DFT results

vacuum-separated ZrO2 (-101) slab containing 8 cation layers and constructed from the monoclinic structure (space group P21/c), bare by r2SCAN+rVV10 (remark: not checked against measurements) => tensile surface stress along the 5.23 Å in-plane lattice vector (compression negative) -3.57 N/m, surface stress in the in-plane direction orthogonal to the 5.23 Å edge of the surface cell (positive values tensile) 1.62 N/m, abs. shear surface stress (along the 5.23 Å cell axis) 0.02 N/m